First-principles data

Task: estimate the r2SCAN meta-GGA result for MgPd4GaAl2 [#166].
Answer: first-neighbor distance r(Pd–Ga) 2.58 Å, first-neighbor distance r(Pd–Al) 2.63 Å and first-neighbor distance r(Mg–Pd) 2.69 Å

Task: estimate the r²SCAN+rVV10 result for LiTl2AgSe4 [#82].
Answer: splitting of the top two valence bands 0.00 eV

Q: What does r²SCAN+U give for cryolite-type sodium hexafluorochromate(III)?
A: The hole mass 9° off the ab-plane normal is 21 m_e, the hole effective mass along the b axis is 29 m_e and the hole mass 9° off the a-axis is 35 m_e.

Q: What does r2SCAN meta-GGA give for V9Te8 [#1]?
A: The average QTAIM charge of V is 0.81 e and the average QTAIM charge of Te is -0.91 e.

Q: What does r²SCAN shifted to the HSE06 gap give for magnesium cyanamide [#122]?
A: The direct optical absorption onset E_onset at 1 μm⁻¹ is 6.14 eV, the computed blueshift of the absorption onset from the bandgap is 0.68 eV, the direct optical absorption onset E_onset at 10 μm⁻¹ is 6.91 eV, the direct absorption coefficient at 589 nm is 0.00 per μm and the theoretical maximum power conversion efficiency of a 0.5 μm thick solar cell from direct absorption is 0.0 %.

Task: estimate the r²SCAN shifted to the HSE06 gap result for Fr2Li3GaO4 [#72].
Answer: index of refraction for a-polarized light (589 nm) 1.85, index of refraction for b-polarized light (589 nm) 1.85 and c-axis refractive index at 589 nm 1.87

Task: estimate the HSE06 hybrid DFT result for Na2Rh2US6 [#12].
Answer: computed electronic band gap 1.75 eV

Q: What does r²SCAN with spin–orbit coupling give for Cu4ZrS4 [#121]?
A: The spin splitting of the valence band is 20 meV, the spin-splitting parameter α of the valence band is 0.20 eV Å and the spin splitting ΔCB is 0.00 meV.

Task: estimate the r2SCAN meta-GGA result for Nb6FeCo [Pm-3].
Answer: V/N 16.5 Å3/atom

Task: estimate the r2SCAN meta-GGA result for Ag2AsHSe4 [P1].
Answer: formation energy relative to the convex hull 48 meV atom⁻¹, cohesive energy 2.69 eV per atom and ρ_calc 5.36 g cm⁻³

Task: estimate the r2SCAN meta-GGA result for Sc6Ag3Zn [#11].
Answer: average Bader volume per Sc atom 13.6 Å³, average Bader volume per Ag atom 31.1 Å³ and average Bader volume per Zn atom 30.0 Å³

Task: estimate the r²SCAN+rVV10 shifted to the HSE06 gap result for thallium selenoiodide [#128].
Answer: ordinary index no at 589 nm (E ⊥ c) 2.96 and c-axis refractive index at 589 nm 3.26

Task: estimate the r²SCAN+rVV10 result for Ac3Bi2Te [#71].
Answer: D(EF) with spin-orbit interaction 0.34 per eV per atom

Q: What does r²SCAN+rVV10 give for C10H13NOS [#2]?
A: The first-neighbor distance r(H–N) is 1.02 Å, the first-neighbor distance r(C–H) is 1.08 Å, the first-neighbor distance r(C–O) is 1.32 Å, the shortest C–C bond length is 1.38 Å and the first-neighbor distance r(C–S) is 1.68 Å.

Q: What does r2SCAN meta-GGA give for Ba2La3Cu2CmO10 [#38]?
A: The net magnetisation is 5 μB per formula unit and the saturation magnetization is 0.22 T.

Q: What does r²SCAN+rVV10 shifted to the HSE06 gap give for Na2LiAcBr6 [#146]?
A: The direct optical absorption onset E_onset at 1 μm⁻¹ is 5.83 eV, the computed blueshift of the absorption onset from the bandgap is 0.05 eV, the direct optical absorption onset E_onset at 10 μm⁻¹ is 6.15 eV, the direct absorption coefficient at 589 nm is 0.00 per μm and the theoretical maximum power conversion efficiency of a 0.5 μm thick solar cell from direct absorption is 0.0 %.

Task: estimate the r2SCAN meta-GGA result for BaRhSn [C2/m].
Answer: lightness (L*) 75, CIE a* 1, b* value 7 and C*ab 7

Task: estimate the r2SCAN meta-GGA result for CuSn(PO4)2 [P21/m].
Answer: stiffness matrix element C44 45.5 GPa, stiffness matrix element C55 38.6 GPa, stiffness matrix element C66 20.5 GPa, stiffness matrix element C15 5.4 GPa, stiffness matrix element C25 6.2 GPa and stiffness matrix element C35 20.0 GPa

Task: estimate the r2SCAN meta-GGA result for La3NiSi3 [#12].
Answer: computed electronic band gap 0.00 eV

Q: What does r2SCAN meta-GGA give for Ti8CuAg3 [#123]?
A: The ε2^inter(0.5 eV) is 44, the ε2^inter(0.75 eV) is 40, the ε2^inter(1 eV) is 34, the ε2^inter(1.25 eV) is 32, the ε2^inter(1.5 eV) is 33 and the ε2^inter(2 eV) is 28.

Q: What does r2SCAN meta-GGA give for La2Pt4Sn3Bi [#115]?
A: The ε1 at 633 nm is -3.6 and the ε2 at 633 nm is 13.

Task: estimate the r2SCAN meta-GGA result for La3Sc2S7 [#12].
Answer: first-neighbor distance r(Sc–S) 2.51 Å and first-neighbor distance r(La–S) 2.83 Å

Q: What does r2SCAN meta-GGA give for LaPd2ZnAl [#129]?
A: The lightness (L*) is 82, the CIE a* is -6, the b* value is 12 and the C*ab is 13.

Task: estimate the r2SCAN meta-GGA result for TiMnCoGa [#47].
Answer: zz component of the Ga electric-field-gradient tensor in its principal axis system 5.83 ×10²¹ V/m², asymmetry parameter of the electric field gradient at Ga 0.40, abs(CQ) for Ga 24.1 MHz and highest ν_NQR(Ga) 12.4 MHz

Q: What does r2SCAN meta-GGA give for Mg2GaO2(BO3) [#55]?
A: The abs(CQ) for B is 2.69 MHz and the highest ν_NQR(B) is 1.35 MHz.

Q: What does r2SCAN meta-GGA give for CaRh6Bi4 [#187]?
A: The modulus of elasticity in shear is 31.2 GPa, the E-modulus is 87.0 GPa, the Poisson's coefficient ν is 0.39, the ρ_calc is 11.5 g cm⁻³, the modulus of hydrostatic compression is 134 GPa and the universal elastic anisotropy (AU) is 0.03.

Q: What does HSE06 hybrid DFT give for Ag6MoF12 [#148]?
A: The computed Eg (one spin channel) is 2.21 eV.

Task: estimate the r²SCAN shifted to the HSE06 gap result for SrZn2AsN [#63].
Answer: index of refraction for a-polarized light (589 nm) 3.67, index of refraction for b-polarized light (589 nm) 3.59 and c-axis refractive index at 589 nm 4.02

Task: estimate the r2SCAN meta-GGA result for Y12Ni6Pd [#204].
Answer: shortest Ni–Ni bond length 2.36 Å, first-neighbor distance r(Y–Ni) 2.66 Å and first-neighbor distance r(Y–Pd) 3.41 Å

Task: estimate the r2SCAN meta-GGA result for DyHoO2Te [P21/m].
Answer: formation enthalpy -3.31 eV per atom

Task: estimate the r2SCAN meta-GGA result for Sr3MgZn [#63].
Answer: 400–700 nm absorption cross section per volume of a sphere in water in the small-particle limit 44 μm²/μm³ and 700–1350 nm absorption cross section per volume of a sphere in water in the small-particle limit 6.7 μm²/μm³

Task: estimate the r2SCAN meta-GGA result for Au2GaSn [#59].
Answer: reflectance at 450 nm 74 %, reflectance at 550 nm 79 %, reflectance at 633 nm 78 % and reflectance at 650 nm 77 %